First-principles data

formula & system & method & remark & infrared intensity (per cell, field normal to the surface) [km/mol] \\
\hline
alpha-cristobalite SiO$_{2}$ (101) surface carrying 4.9 × 10¹⁴ single silanols/cm² & band of the O-H stretch of hydrogen-bonded OH bonded to Hf and Si (one mode per cell) at the reacting site after the step O-HfI3* + H → O-HfI2* + HI (earlier: HfI4 binds at O-H and loses I as HI), simulation cell of 1.6 nm² & DFT (PBEsol) & not checked against measurements; the product may have lower forms & 8.4 \\